According to ωB97M-V//r2SCAN+rVV10, the reaction Cu* + DME(g) → Cu(DME)* (DME = 1,2-dimethoxyethane) at a top Cu atom (originally bonded to 3 Cl) on (110) surface of CuCl (in-plane supercell area: 1.60 nm2) (remark: not checked against measurements; the whole slab distorted, so it may not be the real surface) has a reaction energy of ligand uptake of -0.96 eV.